Computed values

formula, space group, case, method, remark, result, lab value
FeNi₁₀Pt, C2/m, -1.6% uniaxial strain along [010], EAM (force field), without LO-TO splitting, highest zone-center phonon frequency 318 cm-1, -
O₄V₃, I4/mmm, -, PBEsol+SOC, doubtful, net magnetic moment 0.21 μB/atom, -
Al₃InN₂Sb₂, R3m, -, hybrid DFT (HSE06), -, density of states within about 0.2 eV of the Fermi level 0.108 states/eV per atom; elastic constant C11 16.62 GPa; elastic constant C12 146.1 GPa; elastic constant C13 52.53 GPa; elastic constant C33 173.0 GPa; elastic constant C44 20.39 GPa, -
Ca₂SnTe₃, Immm, -, MGGAC, -, mean electron effective mass 0.16 m_e, -
N₂ScZr, R3̄m, -, PET-MAD-S 1.6 (machine-learned potential), -, shear modulus (Hill average) 157.4 GPa; Young's modulus (Hill average) 378.4 GPa; elastic constant C11 416.1 GPa; elastic constant C12 102.7 GPa; elastic constant C13 116.4 GPa; elastic constant C33 403.8 GPa, -
OZn, -, "+2% uniaxial strain along [11-20], other dimensions held", HISS, -, computed band gap 3.41 eV, "unstrained OZn (wurtzite, P63mc): band gap 3.37 eV"
O₃ScY, Imma, -, DFT (r2SCAN), -, longest distance from Sc to its first shell of neighbours 2.158 Å, -
IrSnSr, P4/nmm, -, DFT (PBEsol), -, density of states within about 0.2 eV of the Fermi level 0.546 states/eV per atom; shear modulus (Hill average) 33.83 GPa; Young's modulus (Hill average) 85.36 GPa; elastic constant C11 130.4 GPa; elastic constant C12 43.40 GPa; elastic constant C13 33.79 GPa, -